When Zn interstitial in a-MgAl2O4 (q = 0, average of the lowest-energy sites of the cells) is calculated with r²SCAN (remark: a learned potential made the glass), the Bader charge on the Zn atom is 0.10 e and the total magnetic moment is 0 Bohr magnetons.